Calculated properties

- a-InGaZnO4 at a low density of 4.75 g/cm³, O atom (bonded to 1 In, 1 Ga and 1 Zn at 1.85 to 2.13 Å), defect-free, quenched sample 6: HSE06 on r²SCAN geometries (remark: such values missed their lab check; a learned potential made the glass; the sign means little, as η is near 1) nuclear quadrupole coupling constant C_Q of ¹⁷O 5.32 MHz